Relaxed structures from a DFT study of Pd on Si's site at the 30° Shockley partial in Si (Fd-3m)

They can include metastable forms and reference structures, such as a clean host or a free molecule. Learned potentials proposed many of the starting structures, and made any amorphous part.

The defect in the dipole's cell (PdSi575), relaxed in r2SCAN:
576
Lattice="20.5541 -18.8822 0.9265 19.5229 18.8822 -0.7957 0 0 15.3992" pbc="T T T"
Si 11.983 6.652 -0.263
Si 11.99 9.034 -0.307
Si 27.568 9.823 -0.277
Si 25.392 6.656 -0.191
Si 25.367 9.009 -0.194
Si 14.231 9.812 -0.196
Si 14.253 12.179 -0.175
Si 16.554 3.532 -0.081
Si 23.237 3.521 -0.077
Si 16.501 5.888 -0.147
Si 23.18 5.875 -0.13
Si 18.728 6.666 -0.122
Si 18.707 9.023 -0.137
Si 20.931 9.804 -0.137
Si 20.938 12.161 -0.108
Si 23.158 12.946 -0.137
Si 16.496 12.954 -0.114
Si 23.191 15.303 -0.069
Si 21.028 2.736 -0.045
Si 16.551 15.314 -0.043
Si 18.794 16.105 -0.02
Si 12.382 -0.41 0.143
Si 18.928 -0.399 0.086
Si 14.554 0.39 0.073
Si 21.138 0.383 0.064
Si 23.509 -3.559 0.238
Si 19.051 -2.752 0.187
Si 12.423 -2.777 0.267
Si 25.726 -2.782 0.296
Si 28.083 -6.673 0.431
Si 10.288 -6.034 0.43
Si 10.284 -3.725 0.434
Si 8.048 -6.727 0.548
Si 30.318 -5.863 0.547
Si 30.322 -3.479 0.523
Si 5.875 -2.773 0.666
Si 32.59 -2.725 0.846
Si 5.95 -0.392 0.845
Si 3.785 0.408 0.935
Si 39.529 -0.407 1.054
Si 37.331 0.397 1.098
Si 4.061 2.763 1.161
Si 6.33 3.528 1.245
Si 32.8 -0.379 1.265
Si 6.375 5.892 1.325
Si 33.106 3.604 1.414
Si 33.128 5.942 1.464
Si 8.625 6.643 1.528
Si 30.9 2.854 1.616
Si 28.703 6.699 1.578
Si 28.688 9.042 1.613
Si 10.876 9.83 1.599
Si 9.186 -0.623 1.718
Si 10.951 2.695 1.685
Si 26.574 3.476 1.731
Si 26.519 5.849 1.703
Si 13.136 5.881 1.689
Si 15.356 9.03 1.742
Si 24.255 9.794 1.739
Si 24.36 2.727 1.845
Si 13.175 3.518 1.768
Si 19.845 5.879 1.811
Si 15.369 6.668 1.764
Si 22.063 6.66 1.795
Si 22.039 9.013 1.783
Si 17.589 9.808 1.785
Si 24.253 12.145 1.769
Si 17.604 12.168 1.813
Si 19.835 12.951 1.827
Si 17.684 2.743 1.867
Si 19.902 3.524 1.868
Si 19.883 15.309 1.897
Si 22.109 16.105 1.879
Si 15.602 -0.398 2.046
Si 22.26 -0.411 1.997
Si 28.814 -0.422 1.989
Si 11.248 0.368 2.041
Si 17.809 0.391 2.008
Si 24.46 0.375 1.977
Si 17.954 -16.118 2.081
Si 20.182 -15.323 2.07
Si 20.234 -12.966 2.146
Si 20.17 -3.541 2.126
Si 15.726 -2.753 2.133
Si 22.385 -2.763 2.139
Si 15.817 -12.16 2.194
Si 22.465 -12.183 2.168
Si 15.818 -9.811 2.224
Si 22.481 -9.825 2.202
Si 18.034 -9.029 2.192
Si 18.011 -6.676 2.183
Si 24.701 -6.688 2.239
Si 13.569 -5.907 2.24
Si 20.227 -5.895 2.179
Si 13.527 -3.552 2.193
Si 11.385 -9.07 2.336
Si 24.714 -9.048 2.255
Si 26.933 -5.905 2.328
Si 26.895 -3.545 2.255
Si 9.168 -2.883 2.326
Si 30.871 0.599 2.256
Si 29.2 -9.858 2.419
Si 11.374 -6.73 2.364
Si 29.124 -2.735 2.374
Si 31.453 -6.674 2.497
Si 6.94 -5.954 2.491
Si 6.959 -3.616 2.542
Si 33.699 -5.909 2.673
Si 33.744 -3.544 2.746
Si 7.252 0.365 2.697
Si 36.01 -2.776 2.82
Si 2.71 -0.407 2.85
Si 0.518 0.398 2.897
Si 36.281 -0.419 3.026
Si 34.115 0.382 3.106
Si 7.476 2.705 3.154
Si 34.196 2.763 3.287
Si 32.025 6.717 3.407
Si 9.748 3.431 3.542
Si 29.79 3.711 3.504
Si 9.753 5.823 3.487
Si 29.787 6.021 3.519
Si 11.989 6.646 3.59
Si 25.402 6.652 3.639
Si 11.994 9.025 3.552
Si 25.373 9.008 3.644
Si 27.581 9.81 3.563
Si 14.32 2.74 3.736
Si 27.656 2.755 3.69
Si 16.496 5.884 3.706
Si 23.186 5.876 3.715
Si 18.724 6.664 3.729
Si 18.706 9.022 3.713
Si 14.232 9.811 3.659
Si 20.931 9.805 3.712
Si 14.254 12.18 3.684
Si 20.942 12.163 3.741
Si 23.165 12.949 3.71
Si 16.495 12.952 3.744
Si 21.032 2.738 3.801
Si 16.548 3.526 3.773
Si 23.242 3.522 3.768
Si 16.548 15.311 3.818
Si 23.211 15.308 3.776
Si 18.787 16.104 3.838
Si 18.951 -0.397 3.931
Si 25.521 -0.41 3.941
Si 21.152 0.386 3.914
Si 27.69 0.391 3.861
Si 21.271 -16.117 3.988
Si 16.879 -15.315 4.031
Si 23.514 -15.324 4.019
Si 19.054 -2.751 4.04
Si 14.447 0.389 3.957
Si 16.914 -12.958 4.101
Si 23.573 -12.965 4.096
Si 19.134 -12.173 4.08
Si 19.142 -9.817 4.113
Si 21.366 -9.036 4.123
Si 21.346 -6.68 4.113
Si 16.901 -5.892 4.109
Si 23.572 -5.903 4.147
Si 16.847 -3.539 4.059
Si 23.52 -3.548 4.086
Si 12.417 -2.773 4.124
Si 25.739 -2.756 4.137
Si 12.232 -0.426 4.051
Si 25.816 -12.191 4.167
Si 12.507 -9.833 4.233
Si 25.841 -9.825 4.194
Si 14.711 -9.028 4.158
Si 14.691 -6.679 4.154
Si 28.082 -9.047 4.316
Si 28.091 -6.668 4.276
Si 10.244 -5.914 4.285
Si 10.225 -3.553 4.297
Si 30.348 -3.471 4.339
Si 8.044 -6.726 4.395
Si 30.331 -5.855 4.382
Si 5.914 -2.791 4.509
Si 6.125 -0.429 4.635
Si 32.631 -2.738 4.668
Si 3.914 0.39 4.742
Si 30.934 0.613 4.709
Si 39.496 -0.409 4.945
Si 32.987 -0.403 5.007
Si 37.309 0.397 5.002
Si 4.08 2.754 5.001
Si 6.344 3.518 5.079
Si 33.135 3.619 5.23
Si 6.384 5.886 5.167
Si 30.935 2.873 5.335
Si 33.141 5.955 5.307
Si 8.63 6.644 5.374
Si 10.874 9.84 5.449
Si 13.127 5.873 5.548
Si 28.692 6.738 5.474
Si 28.685 9.07 5.485
Si 10.924 2.682 5.551
Si 13.16 3.504 5.626
Si 26.54 3.552 5.606
Si 26.5 5.903 5.573
Si 15.363 6.661 5.616
Si 22.068 6.659 5.642
Si 15.355 9.025 5.595
Si 22.04 9.012 5.631
Si 17.589 9.804 5.637
Si 24.256 9.79 5.582
Si 24.25 12.141 5.619
Si 28.995 -0.363 5.688
Si 17.691 2.746 5.716
Si 24.347 2.744 5.705
Si 19.909 3.525 5.718
Si 19.85 5.88 5.659
Si 17.608 12.164 5.665
Si 19.838 12.95 5.676
Si 19.89 15.308 5.745
Si 22.119 16.105 5.723
Si 17.84 0.394 5.843
Si 17.955 -16.115 5.941
Si 20.182 -15.318 5.928
Si 15.64 -0.397 5.859
Si 22.245 -0.403 5.869
Si 24.436 0.39 5.852
Si 20.235 -12.96 5.999
Si 15.827 -12.151 6.039
Si 22.465 -12.174 6.021
Si 18.039 -9.023 6.043
Si 18.014 -6.671 6.037
Si 20.231 -5.89 6.031
Si 13.535 -3.552 6.043
Si 20.176 -3.536 5.978
Si 15.733 -2.751 5.977
Si 22.392 -2.755 5.99
Si 11.092 0.35 5.991
Si 15.823 -9.803 6.074
Si 22.486 -9.814 6.052
Si 24.72 -9.035 6.106
Si 24.715 -6.671 6.086
Si 13.577 -5.904 6.083
Si 26.92 -3.513 6.092
Si 11.388 -9.062 6.161
Si 11.379 -6.726 6.165
Si 26.95 -5.881 6.169
Si 29.155 -2.689 6.172
Si 29.201 -9.855 6.267
Si 31.446 -6.661 6.346
Si 6.935 -5.959 6.344
Si 9.142 -2.872 6.303
Si 6.941 -3.622 6.419
Si 33.692 -5.9 6.528
Si 33.734 -3.533 6.609
Si 7.088 0.394 6.65
Si 35.996 -2.767 6.677
Si 2.769 -0.407 6.656
Si 0.575 0.397 6.72
Si 36.175 -0.402 6.912
Si 9.14 -0.62 6.96
Si 33.982 0.427 6.995
Si 7.447 2.724 7.024
Si 34.167 2.79 7.138
Si 29.843 3.589 7.315
Si 9.745 5.832 7.342
Si 32.033 6.729 7.252
Si 9.732 3.442 7.399
Si 29.826 5.939 7.351
Si 11.981 6.658 7.444
Si 11.986 9.042 7.406
Si 27.566 9.832 7.418
Si 27.665 2.78 7.517
Si 25.383 6.68 7.503
Si 25.362 9.026 7.502
Si 14.23 9.813 7.508
Si 14.251 12.181 7.533
Si 27.838 0.434 7.587
Si 14.335 2.739 7.582
Si 16.556 3.533 7.621
Si 23.237 3.526 7.629
Si 16.503 5.889 7.555
Si 23.179 5.88 7.572
Si 18.73 6.666 7.579
Si 18.709 9.023 7.565
Si 20.933 9.803 7.563
Si 20.939 12.16 7.594
Si 23.16 12.942 7.563
Si 16.495 12.954 7.591
Si 23.192 15.3 7.631
Si 25.64 -0.39 7.742
Si 21.029 2.739 7.659
Si 16.55 15.314 7.665
Si 18.794 16.105 7.685
Si 21.287 -16.116 7.834
Si 12.381 -0.409 7.845
Si 18.939 -0.394 7.802
Si 14.554 0.391 7.776
Si 21.153 0.388 7.791
Si 16.867 -15.312 7.883
Si 23.527 -15.324 7.86
Si 23.58 -12.964 7.941
Si 19.134 -12.17 7.932
Si 16.847 -3.532 7.912
Si 23.54 -3.532 7.932
Si 19.057 -2.747 7.893
Si 16.912 -12.954 7.952
Si 25.822 -12.193 8.011
Si 19.148 -9.813 7.964
Si 25.845 -9.823 8.041
Si 14.71 -9.025 8.008
Si 21.372 -9.029 7.974
Si 14.685 -6.676 8.007
Si 21.358 -6.671 7.961
Si 16.897 -5.885 7.961
Si 23.585 -5.89 7.995
Si 12.423 -2.776 7.967
Si 25.765 -2.74 7.977
Si 12.496 -9.808 8.082
Si 28.089 -6.656 8.124
Si 10.288 -6.031 8.129
Si 10.284 -3.723 8.133
Si 28.083 -9.038 8.163
Si 8.047 -6.721 8.246
Si 30.322 -5.826 8.229
Si 30.328 -3.435 8.181
Si 5.875 -2.775 8.367
Si 32.602 -2.712 8.527
Si 5.948 -0.393 8.547
Si 3.783 0.408 8.639
Si 39.538 -0.408 8.769
Si 37.343 0.398 8.819
Si 32.862 -0.366 8.913
Si 4.062 2.763 8.862
Si 6.331 3.53 8.946
Si 6.376 5.896 9.025
Si 33.126 3.63 9.098
Si 33.142 5.965 9.157
Si 8.625 6.651 9.228
Si 30.907 2.939 9.267
Si 28.703 6.737 9.282
Si 28.689 9.07 9.315
Si 10.865 9.867 9.305
Si 9.184 -0.623 9.416
Si 10.951 2.695 9.385
Si 26.553 3.569 9.441
Si 13.136 5.883 9.39
Si 26.509 5.916 9.413
Si 15.356 9.032 9.444
Si 24.257 9.794 9.444
Si 13.175 3.519 9.469
Si 19.848 5.879 9.513
Si 15.369 6.67 9.465
Si 22.066 6.661 9.499
Si 22.041 9.014 9.485
Si 17.59 9.809 9.487
Si 24.255 12.144 9.471
Si 17.604 12.169 9.517
Si 19.835 12.951 9.529
Si 28.863 -0.343 9.552
Si 17.687 2.745 9.569
Si 24.37 2.745 9.553
Si 19.906 3.525 9.573
Si 19.883 15.309 9.601
Si 22.109 16.103 9.581
Si 15.604 -0.397 9.749
Si 22.334 -0.393 9.713
Si 11.245 0.368 9.741
Si 17.811 0.393 9.715
Si 24.564 0.396 9.696
Si 17.962 -16.115 9.782
Si 20.188 -15.319 9.772
Si 20.239 -12.961 9.847
Si 20.193 -3.527 9.826
Si 15.728 -2.75 9.833
Si 22.416 -2.746 9.841
Si 30.925 0.67 9.755
Si 22.469 -12.176 9.869
Si 15.829 -12.145 9.891
Si 15.828 -9.797 9.922
Si 22.489 -9.815 9.901
Si 18.043 -9.017 9.891
Si 18.022 -6.665 9.882
Si 24.715 -6.67 9.936
Si 13.572 -5.9 9.94
Si 20.241 -5.882 9.878
Si 13.529 -3.548 9.893
Si 26.918 -3.509 9.945
Si 11.39 -9.056 10.037
Si 24.721 -9.034 9.954
Si 26.946 -5.876 10.02
Si 9.168 -2.883 10.026
Si 29.134 -2.659 10.031
Si 29.198 -9.846 10.118
Si 11.377 -6.72 10.065
Si 31.43 -6.619 10.206
Si 6.942 -5.957 10.194
Si 6.96 -3.618 10.243
Si 33.689 -5.893 10.374
Si 7.253 0.365 10.396
Si 33.724 -3.529 10.45
Si 35.997 -2.771 10.523
Si 2.711 -0.409 10.557
Si 0.519 0.398 10.609
Si 36.257 -0.416 10.74
Si 34.081 0.389 10.816
Si 7.476 2.706 10.853
Si 34.191 2.768 10.977
Si 32.04 6.735 11.104
Si 9.747 3.434 11.241
Si 29.811 3.762 11.185
Si 9.752 5.826 11.185
Si 29.8 6.06 11.215
Si 11.988 9.038 11.246
Si 11.986 6.654 11.287
Si 27.584 9.81 11.274
Si 14.321 2.738 11.434
Si 27.677 2.825 11.355
Si 16.497 5.884 11.405
Si 23.19 5.877 11.42
Si 18.724 6.664 11.429
Si 25.403 6.662 11.364
Si 18.707 9.022 11.413
Si 25.373 9.015 11.359
Si 14.228 9.819 11.357
Si 20.932 9.805 11.413
Si 14.245 12.189 11.383
Si 20.944 12.163 11.441
Si 23.167 12.948 11.412
Si 16.489 12.956 11.444
Si 27.908 0.491 11.506
Si 21.039 2.74 11.505
Si 16.548 3.527 11.472
Si 23.249 3.524 11.476
Si 16.537 15.316 11.52
Si 23.213 15.306 11.477
Si 18.779 16.105 11.539
Si 18.971 -0.394 11.628
Si 21.18 0.388 11.612
Si 21.271 -16.116 11.691
Si 16.878 -15.313 11.727
Si 23.515 -15.322 11.72
Si 19.062 -2.747 11.736
Si 12.228 -0.427 11.75
Si 25.7 -0.372 11.679
Si 14.443 0.388 11.655
Si 16.916 -12.956 11.8
Si 23.574 -12.962 11.796
Si 19.136 -12.169 11.78
Si 19.148 -9.811 11.813
Si 21.373 -9.027 11.822
Si 21.36 -6.667 11.812
Si 16.907 -5.886 11.807
Si 23.589 -5.885 11.846
Si 16.853 -3.535 11.757
Si 23.555 -3.523 11.788
Si 12.416 -2.773 11.824
Si 25.787 -2.73 11.847
Si 25.817 -12.186 11.866
Si 12.516 -9.82 11.932
Si 25.843 -9.817 11.893
Si 14.719 -9.019 11.857
Si 14.697 -6.672 11.853
Si 28.082 -9.033 12.015
Si 28.087 -6.649 11.976
Si 10.245 -5.913 11.988
Si 10.225 -3.552 11.998
Si 8.046 -6.725 12.101
Si 30.299 -5.775 12.1
Si 30.29 -3.337 12.083
Si 5.916 -2.793 12.21
Si 30.832 0.654 12.153
Si 6.129 -0.43 12.335
Si 32.602 -2.722 12.375
Si 3.92 0.39 12.442
Si 32.868 -0.384 12.695
Si 39.478 -0.408 12.651
Si 37.282 0.397 12.714
Si 4.08 2.754 12.701
Si 6.344 3.519 12.778
Si 33.128 3.609 12.921
Si 6.384 5.888 12.865
Si 30.927 2.849 13.001
Si 33.136 5.948 13.005
Si 8.63 6.647 13.071
Si 10.869 9.852 13.142
Si 10.923 2.682 13.249
Si 13.126 5.872 13.241
Si 28.702 6.717 13.188
Si 28.69 9.055 13.194
Si 13.159 3.504 13.322
Si 26.569 3.512 13.32
Si 26.514 5.874 13.285
Si 15.361 6.662 13.313
Si 22.067 6.659 13.343
Si 15.354 9.026 13.29
Si 22.04 9.012 13.333
Si 17.588 9.805 13.334
Si 24.256 9.791 13.292
Si 24.25 12.141 13.324
Pd 29.07 -0.342 13.406
Si 17.69 2.745 13.413
Si 24.363 2.735 13.408
Si 19.908 3.525 13.417
Si 19.849 5.879 13.359
Si 17.607 12.165 13.361
Si 19.838 12.951 13.374
Si 19.889 15.309 13.441
Si 22.118 16.105 13.42
Si 17.836 0.393 13.531
Si 24.492 0.382 13.547
Si 17.944 -16.116 13.642
Si 20.174 -15.32 13.628
Si 15.638 -0.399 13.552
Si 22.283 -0.404 13.56
Si 20.231 -12.962 13.699
Si 15.823 -12.155 13.738
Si 22.462 -12.176 13.72
Si 18.038 -9.025 13.742
Si 18.015 -6.671 13.735
Si 20.232 -5.891 13.729
Si 13.535 -3.554 13.742
Si 20.18 -3.536 13.674
Si 15.733 -2.753 13.674
Si 22.398 -2.757 13.686
Si 11.091 0.35 13.69
Si 15.822 -9.806 13.773
Si 22.484 -9.816 13.752
Si 24.718 -9.037 13.805
Si 24.71 -6.674 13.789
Si 13.576 -5.907 13.783
Si 26.915 -3.522 13.818
Si 11.389 -9.067 13.864
Si 11.379 -6.73 13.867
Si 26.945 -5.89 13.879
Si 29.199 -9.851 13.964
Si 31.432 -6.641 14.039
Si 6.936 -5.96 14.048
Si 9.143 -2.872 14.004
Si 29.107 -2.632 14.021
Si 6.942 -3.622 14.121
Si 33.682 -5.892 14.229
Si 33.715 -3.525 14.311
Si 7.091 0.394 14.349
Si 35.978 -2.763 14.378
Si 2.77 -0.407 14.352
Si 0.575 0.397 14.414
Si 36.104 -0.395 14.609
Si 9.142 -0.62 14.661
Si 33.879 0.427 14.704
Si 7.448 2.724 14.723
Si 34.141 2.783 14.843
Si 29.85 3.492 15.027
Si 9.745 5.831 15.039
Si 32.022 6.702 14.954
Si 9.733 3.442 15.097
Si 29.828 5.867 15.057
Si 27.694 2.616 15.194
Si 14.333 2.738 15.28
Si 27.841 0.209 15.352
Si 21.283 -16.117 15.532
Si 25.602 -0.438 15.483
Si 16.848 -15.321 15.585
Si 23.524 -15.326 15.559
Si 23.577 -12.967 15.639
Si 19.125 -12.179 15.632
Si 16.841 -3.537 15.609
Si 16.902 -12.963 15.652
Si 25.82 -12.198 15.71
Si 19.139 -9.822 15.663
Si 25.841 -9.83 15.74
Si 14.703 -9.038 15.708
Si 21.363 -9.041 15.673
Si 14.68 -6.686 15.706
Si 21.345 -6.686 15.662
Si 16.892 -5.893 15.659
Si 23.569 -5.911 15.697
Si 12.489 -9.83 15.783
Si 28.079 -9.051 15.865
